thorium nickel phosphide ThNi₅P₂ (Immm) | r²SCAN | volume: 13.3 Å3/atom
strontium selenide Sr₂Se₃ (P1̄) | r²SCAN+rVV10 | volume: 29.7 Å3/atom